DFT results

| compound | symmetry | theory | calculated band gap [eV] |
|---|---|---|---|
| LiBeN | I-4 | HSE06 | 4.0 |
| Lu₂GaNbO₆ | P2₁/c | r²SCAN | 1.4 |
| BaAuH₃ | P4/mbm | r²SCAN | 0.0 |
| SrNiZn | C2/m | r²SCAN | 0.0 |
| Al₄BAs₅ | I4̄ | DD-r2SCANH with spin-orbit coupling | 2.0 |
| Ba₃ZnN | C2/m | r2SCAN+rVV10 | 0.0 |
| Sc2OsPt | Fm-3m | r²SCAN | 0.0 |
| L12 Pt₃Pb | - | PBE | 0.0 |